DFT results

DFT-PBEsol predicts that interstitial O at the 1/2⟨110⟩ edge dislocation in Ir (Fm-3m) (Burgers vector 1/2⟨110⟩, line along ⟨112⟩, glide plane (111), one defect per 9.4 Å of line) has a nearest-neighbor distance of O in the bulk of 1.93 Å and a Löwdin partial charge of O in bulk material of -0.57 e.